Computed values

MoH2Cp2 adsorbed on Mo(110) by r2SCAN+rVV10//rev-vdW-DF2 (remark: the same calculation in rev-vdW-DF2 missed its lab check; some starts fell apart, so it may be short-lived) → adsorbate binding energy (negative = attractive) -3.28 eV, formation energy referenced to solid Mo and gas-phase CH4 and H2 9.90 eV
aqueous conversion of [NiCl3(H2O)3] (octahedral, doublet) to [NiCl3(H2O)2] (square pyramidal, quartet), stoichiometry completed with H₂O(l) by ωB97M-V/SMD//B3LYP-D4 with no outer waters (remark: not checked against measurements; spin-contaminated) → standard Gibbs energy change at 25 °C 10.8 kJ/mol
α-cristobalite SiO2(101) with 4.9 single silanols per nm², O atom (in Cl3MoO; bonded to Mo) of the adsorbed product of the step O-H* + MoOCl4 → O-MoOCl3* + HCl, coverage 0.61 per nm² by r2SCAN ΔSCF on r2SCAN+rVV10 geometries (remark: its lab check passed, but had no case like this; the product may have lower forms) → O 1s BE shift from the substrate line (initial-state part only) 2.23 eV
gas-phase dissociation YCl3(SMe2)⁻ (in loosely held pieces) → YCl2(SMe2)⁻ (as loosely held pieces) + Cl by ωB97M-V//ωB97X-D3(BJ) (remark: not checked against measurements; a ground state's spin is unsure) → dissociation energy D_0 6.08 eV
m-ZrO2, interstitial Co (Co_i) by G0W0@r2SCAN + r2SCAN relaxation energies (remark: a lower state may be missing; less sure for a partly filled d or f shell; the host's gap may be too narrow; not converged with the cell's size; not checked against measurements) → (0/-1) level relative to the valence band maximum 4.44 eV
electron ionization of gaseous InCl3(CO) with neutral loss of InCl3 to leave CO⁺ and 2 free electrons by CCSD(T)//ωB97X-D3(BJ) (remark: not checked against measurements) → 0 K thermochemical threshold energy 14.34 eV
polar orthorhombic (Pca2_1) ZrO2, Al on 6.25% of cation sites, compensating O vacancies on 1.56% of O sites, uncompensated O vacancies on 3.12% of O sites, no applied stress, one SQS realization with cell contents Zr30Al2O61 by r2SCAN+rVV10 → volumetric mass density 5.869 g cm⁻³, effective polar optical phonon frequency 299 cm⁻¹
gas-phase electron-impact dissociative ionization e + SnF4(NH3) → SnF4⁺ + NH3 + 2e by r2SCAN-D4//ωB97X-D3(BJ) (remark: not checked against measurements) → 0 K thermochemical threshold energy 14.85 eV
LiPdIn2 (space group Fm-3m) by TASK (remark: not checked against measurements) → ρ₀λ figure of merit in the constant-mean-free-path approximation 11.6 ×10⁻¹⁶ Ω m²
reaction Co(iPr-amd)* → Co(CH3CH(CH2)NC(CH3)NCH(CH3)CH3)* + H* on Al/Co-terminated CoAl(110), iPr-amd: N,N'-diisopropylacetamidinate by optB88-vdW//rev-vdW-DF2 (remark: this method puts whole depositions too far uphill; the program warned about an electronic state) → ΔEr (each adsorbed species calculated separately) -0.21 eV
the gas-phase dissociation C2F5Br⁺ → CF2BrCF2⁺ + F, parent molecule: bromopentafluoroethane by ωB97M-V//ωB97X-D3(BJ) (remark: not checked against measurements) → dissociation energy D_0 2.75 eV
samarium-doped ZrO2, monoclinic P21/c polymorph, 12.5% cation-site substitution, 3.12% of O sites vacant as compensation, no applied stress, one SQS realization with cell contents Zr28Sm4O62 by hybrid DFT (HSE06) → εr^S (static, mean) 19.6, lowest principal static dielectric constant at constant strain 17.0, intermediate principal static dielectric constant (strain-clamped) 20.1, maximum principal value of the clamped static dielectric tensor (constant strain) 21.7
the gas-phase dissociation GeHMeCl2 → GeHCl2 + CH3 by ωB97M-V//ωB97X-D3(BJ) (remark: not checked against measurements) → BDE(0 K) 3.37 eV
dissociation step *CHCHCH → *C2H2 + *CH on the (110) facet of IrAl terminated by both Al and Ir by rev-vdW-DF2 (remark: this method missed its lab check; a much lower path may exist) → energy barrier for the surface reaction from the adsorbed initial state 1.34 eV
4H-SiC (space group P63mc, No. 186), Ni incorporated on the Si sublattice (Ni_Si), at the h site of Si, total magnetic moment 1 μ_B for q = +1 and 2 μ_B for q = 0 by DD-r2SCAN (remark: such values missed their lab check) → ΔE_rel at q = +1, initial geometry q = 0 0.27 eV, Huang–Rhys factor S for relaxation in charge state +1 from the geometry of charge state 0 4.1, effective phonon frequency ħΩ for charge state +1 in the +1/0 configuration coordinate diagram 53 meV, ΔE_rel at q = 0, initial geometry q = +1 0.29 eV, Huang–Rhys factor S for relaxation in charge state 0 from the geometry of charge state +1 4.3, effective phonon frequency ħΩ for charge state 0 in the +1/0 configuration coordinate diagram 57 meV
calcium- and silicon-codoped wurtzite Al0.67Sc0.33N, with 8.33% and 8.33% of cation sites occupied, respectively, no applied stress, one SQS realization with cell contents Al24Sc16Si4Ca4N48 by r2SCAN+rVV10 → average Born effective charge of Ca perpendicular to the c axis 2.15 e, mean transverse (Born) effective charge Z*T of Ca for displacement and polarization along c 2.18 e, average Born effective charge of N perpendicular to the c axis -2.78 e, mean transverse (Born) effective charge Z*T of N for displacement and polarization along c -2.92 e
gaseous [AlCl2(OiPr)]2 by PBE0-D3(BJ) → Al-L bond length (L bound through Cl) 2.098 Å, Al-L bond length (L bound through O) 1.815 Å, intrinsic atomic orbital (IAO) charge of the central Al atom 1.12 e, net Bader charge on the Al center 2.49 e, central atom–central atom distance 2.739 Å
ionization equilibrium CH2O2 ⇌ H⁺ + CHO2⁻ (aqueous), ligand, in any protonation state: formate by ωB97M-V/C-PCM//B3LYP-D4 with no outer waters and a literature proton hydration energy (remark: the same calculation in ωB97M-V/SMD missed its lab check) → pKa value at 25 °C 6.8
Au_Ti in a-TiN, mean value over the sites sampled by PBEsol on r2SCAN geometries (remark: not checked against measurements; a learned potential made the glass; other atoms move most in some hops; some hops don't start from their lowest state; sites were chosen for an easy hop of the host's atom) → activation barrier for a jump into an adjacent vacant Ti site 0.14 eV
otherwise hydrogen-terminated Si(001) 2x1 surface, reaction H2O(g) → OH* + H* (dissociative adsorption) at the two atoms of one dimer (bare Si and bare Si), 2.36 nm² surface cell by HSE06-D3(BJ)//r2SCAN+rVV10 (remark: r2SCAN+rVV10 missed its lab check on barriers) → activation barrier relative to the adsorbed state 0.29 eV, energy of the transition state above the separated reactants -0.46 eV, barrier for the reverse reaction 2.19 eV
amorphous carbon-doped silicon oxide (SiCOH) with a methyl/Si molar ratio of two thirds (represented by Si27C18O45H54), reaction Si-CH3 + H2O → Si-OH + CH4 of one molecule with one Si-CH3 bond, pre-reaction complex at one 1.83 Å Si–C bond chosen for a low-energy transition state, attacked Si bonded to 3 O and 1 C, leaving C bonded to 3 H and 1 Si at 111°, 111° and 111° to that bond by r2SCAN+rVV10 (remark: the glass is a bond-switching model) → interatomic distance from the attacked Si center to the leaving-group C 1.83 Å, internuclear distance r between the attacked silicon and the oxygen of the attacking molecule 3.64 Å, separation of the migrating hydrogen from the molecule-derived oxygen 0.97 Å, distance d(C–H) between the leaving and transferred atoms 3.67 Å
sapphire (Al2O3), Nb incorporated on the Al sublattice (Nb_Al), minimum-energy configuration at every charge state by hybrid DFT (HSE06) (remark: the supercell may bias an open shell's anisotropy; not checked against measurements) → dE_f/dε_∥ ((001) biaxial strain, tension positive, charge state +1, EF = E_VBM) -164 meV/%, dE_f/dε for uniaxial stress ∥ [100] (ε > 0 in tension, q = +1, EF = E_VBM, min. over orientations) -73 meV/%, strain coefficient of the formation energy (tension positive) for uniaxial loading along [100] with free lateral relaxation, most positive over orientations, charge +1, Fermi level at EV -40 meV/%
gas-phase dissociative electron attachment e⁻ + InEt(hmds) → InEt⁻ + hmds, hmds: bis(trimethylsilyl)amido by r2SCAN-D4//ωB97X-D3(BJ) (remark: not checked against measurements) → 0 K thermochemical threshold energy 1.76 eV
amorphous Si3N4, surface groups: 4.3 NH2/nm² + 4.3 NH/nm², reaction N-H* + MoCl5 → N-MoCl4* + HCl at a full inhibitor layer of 1,2,4-triazole (bound by triazole + NH2* → C2H2N3* + NH3; 3.4 per nm²), less one molecule per cell,, A = 1.16 nm², P = 10 Pa by transition-state theory on optB88-vdW//r2SCAN+rVV10 (remark: not checked against measurements; an unconfirmed saddle; its edge-sharing tetrahedra may be unusually reactive; one patch of a glass that a learned potential made; the slab has a lower form; with estimated vibrations) → log10 of the net rate per site in s⁻¹ at 250 °C, for this reaction in the absence of competing ones -1.0, log10 of the net rate per site in s⁻¹ at 400 °C, for this reaction in the absence of competing ones 0.3, log10 of the net rate per site in s⁻¹ at 550 °C, for this reaction in the absence of competing ones 0.1